Calculations on the reaction In-O-H* + Hf(NMe2)4 → In-O-Hf(NMe2)3* + HNMe2 (next cycle's ligand exchange; following O-H* + InMe3 → O-InMe2* + CH4 and then O-InMe2* + H2O → O-InMe(OH)* + CH4 and then O-InMe(OH)* + H2O → O-In(OH)2* + CH4; the grafted In is bonded to one O and one OH of the surface) on α-cristobalite SiO2(101) with 4.9 single Si-OH groups per nm² (in-plane supercell area 1.63 nm²) with r2SCAN+rVV10 (remark: this method missed its lab check on barriers; a barrierless path may exist; a lower path may exist) yield an activation barrier (from the adsorbed state) of 0.46 eV, a transition-state energy (relative to the separated reactants) of -1.84 eV, a reverse barrier (from the adsorbed products) of 1.08 eV and an overall barrier (largest rise from any state to a later one, desorption included) of 1.47 eV.